First-principles data

Ir$_2$TeSeF$_2$ in No. 156, m/n superlattice, m = 2, n = 2 by r2SCAN+D3(BJ) -> calculated band gap 0.85 eV